formula; case; functional; remark; result
amorphous ternary oxide containing indium and gallium in a mole ratio of 1 to 5; "O atom (bonded to 1 In and 2 Ga; to 1 In and 3 Ga without the defect; 2.90 Å from the defect) at an O vacancy holding one H (charge -1; as H on metal; the missing O was bonded to 3 Ga; nearest metals Ga at 2.0 Å, Ga at 2.2 Å, Ga at 2.2 Å, Ga at 3.4 Å and In at 3.5 Å)"; r2SCAN; "not checked against measurements; a learned potential made the glass; it may ionize in a larger cell; metals trap two of the electrons, and in HSE06 such forms are almost never as stable as charge +1; without the cell's charged background, about 0.2 eV higher per unit of positive charge; with the core hole its sign may differ"; "initial-state O 1s binding-energy shift (relative to its element's mean in the defect-free film) 0.27 eV; initial-state O 1s binding-energy shift (relative to the same atom without the defect) -0.26 eV"
the aqueous cleavage of the Si-N bond of Si(CH3)(OH)2-NHSiH3 (a cluster model of SiCN) by H2F3⁻; 3 further explicit waters, etchant at 1 mol/L, associative path; LC-ωPBE-D3(BJ)/SMD//B3LYP-D4; "this method missed its lab check; the change with temperature is unreliable; ωB97M-V's Si-N barriers are far below those from measured etch rates"; log10 of the Eyring rate per bond in s⁻¹ (80 °C, 1 mol/L of etchant) 2.5